{"formula": "PdLi2O2", "sg": "Immm", "case": "substitutional N on the O site, in the growth that favours it most", "xc": "r²SCAN with HSE06 band edges", "formation energy with Fermi level at valence band top (charge +1) [eV]": 2.31, "formation energy with Fermi level at valence band top (charge 0) [eV]": 2.97, "formation energy with Fermi level at valence band top (charge -1) [eV]": 5.13}
{"formula": "wurtzite InSb", "sg": "P63mc", "case": "Sn on In's site, in the growth that favours it most", "xc": "r²SCAN+rVV10 with HSE06 band edges", "formation energy with Fermi level at valence band top (charge +1) [eV]": -0.01, "formation energy with Fermi level at valence band top (charge 0) [eV]": 0.36}
{"formula": "anhydrite (CaSO4)", "sg": "Cmcm", "case": "Cu interstitial defect, in the growth that favours it most", "xc": "r²SCAN with HSE06 band edges", "remark": "further charges may be stable", "formation energy with Fermi level at valence band top (charge +3) [eV]": -1.93, "formation energy with Fermi level at valence band top (charge +2) [eV]": -2.50, "formation energy with Fermi level at valence band top (charge +1) [eV]": -0.97, "formation energy with Fermi level at valence band top (charge 0) [eV]": 4.95, "formation energy with Fermi level at valence band top (charge -1) [eV]": 9.99}
{"formula": "CrVO4-type InPO4", "sg": "Cmcm", "case": "Zn on In's site, in the growth that favours it most", "xc": "r²SCAN with HSE06 band edges", "remark": "further charges may be stable", "formation energy with Fermi level at valence band top (charge +1) [eV]": 2.12, "formation energy with Fermi level at valence band top (charge 0) [eV]": 1.38, "formation energy with Fermi level at valence band top (charge -1) [eV]": 2.87}
{"formula": "CdMg3Te4", "sg": "P-4m2", "case": "Cd vacancy, in the growth that favours it most", "xc": "r²SCAN+rVV10 with HSE06 band edges", "remark": "further charges may be stable", "formation energy with Fermi level at valence band top (charge +3) [eV]": 1.34, "formation energy with Fermi level at valence band top (charge +2) [eV]": 1.23, "formation energy with Fermi level at valence band top (charge 0) [eV]": 2.32, "formation energy with Fermi level at valence band top (charge -1) [eV]": 2.74, "formation energy with Fermi level at valence band top (charge -2) [eV]": 4.18}
{"formula": "HfLi2F6", "sg": "P-31m", "case": "native Li interstitial, in the growth that favours it most", "xc": "r²SCAN with HSE06 band edges", "formation energy with Fermi level at valence band top (charge +1) [eV]": -6.64, "formation energy with Fermi level at valence band top (charge 0) [eV]": 2.37}
{"formula": "Cd4MgTe5", "sg": "I-4m2", "case": "native Cd interstitial, in the growth that favours it most", "xc": "r²SCAN+rVV10 with HSE06 band edges", "remark": "further charges may be stable", "formation energy with Fermi level at valence band top (charge +2) [eV]": -0.67, "formation energy with Fermi level at valence band top (charge +1) [eV]": 0.77, "formation energy with Fermi level at valence band top (charge 0) [eV]": 2.38}
{"formula": "HgCuAgGeS4", "sg": "I-4", "case": "Ag vacancy, in the growth that favours it most", "xc": "r²SCAN with HSE06 band edges", "formation energy with Fermi level at valence band top (charge 0) [eV]": 0.96, "formation energy with Fermi level at valence band top (charge -1) [eV]": 1.00}
{"formula": "K3(SeO4)F", "sg": "I4/mcm", "case": "Sm on K's site, site 8h at 0.19 0.69 0, in the growth that favours it most", "xc": "r²SCAN with HSE06 band edges", "remark": "further charges may be stable", "formation energy with Fermi level at valence band top (charge +2) [eV]": -5.00, "formation energy with Fermi level at valence band top (charge +1) [eV]": -0.85, "formation energy with Fermi level at valence band top (charge 0) [eV]": 2.90}
{"formula": "MoW2Se6", "sg": "P-6m2", "case": "substitutional Ni on the W site, in the growth that favours it most", "xc": "r²SCAN+rVV10 with HSE06 band edges", "formation energy with Fermi level at valence band top (charge +2) [eV]": 1.96, "formation energy with Fermi level at valence band top (charge +1) [eV]": 2.12, "formation energy with Fermi level at valence band top (charge 0) [eV]": 2.39, "formation energy with Fermi level at valence band top (charge -1) [eV]": 3.19, "formation energy with Fermi level at valence band top (charge -2) [eV]": 4.36}
{"formula": "ScY5N6", "sg": "C2/m", "case": "Sc on the Y site, site 4h at 0 0.17 0.5, in the growth that favours it most", "xc": "r²SCAN with HSE06 band edges", "formation energy with Fermi level at valence band top (charge 0) [eV]": 0.36}
{"formula": "CaBa2Te3", "sg": "P-3m1", "case": "substitutional Eu on the Ca site, in the growth that favours it most", "xc": "r²SCAN+rVV10 with HSE06 band edges", "formation energy with Fermi level at valence band top (charge +1) [eV]": -0.61, "formation energy with Fermi level at valence band top (charge 0) [eV]": -0.05}